According to LAK on r2SCAN geometries, a Zn atom (neighbours O at 1.91, 1.91 and 2.06 Å; nearest metal Ga at 3.05 Å; 2.19 Å from the defect) at an O vacancy (charge +2; the missing O was bonded to 1 In and 3 Zn; nearest metals Zn at 2.2 Å, In at 2.2 Å, Zn at 2.4 Å, Zn at 2.5 Å and Zn at 3.3 Å) in am-InGaZnO4 (remark: such values missed their lab check; a learned potential made the glass) has a quadrupole coupling C_Q of ⁶⁷Zn of 39.6 MHz and a field-gradient asymmetry η of 0.77.
According to HSE06 on r2SCAN geometries, a Zn atom (bonded to 4 O; 2.33 Å from the defect) at interstitial H (charge -1; as a hydroxyl; nearest metals Zn at 2.3 Å, In at 2.6 Å, In at 2.8 Å, Zn at 2.9 Å and In at 2.9 Å) in amorphous In-Ga-Zn-O (In:Ga:Zn = 5:1:6) (remark: such values missed their lab check; a learned potential made the glass; it may ionize in a larger cell; metals trap two of the electrons, and in HSE06 such forms are almost never as stable as charge +1) has a quadrupole coupling C_Q of ⁶⁷Zn of -17.3 MHz.